DFT results

With MACE-MPA-0+D3(BJ) (machine-learned potential), we obtain for HfCl3Br [Pmn2_1, no. 31] (remark: without LO-TO splitting) a maximum zone-center phonon frequency (no LO-TO splitting) of 377 cm^-1.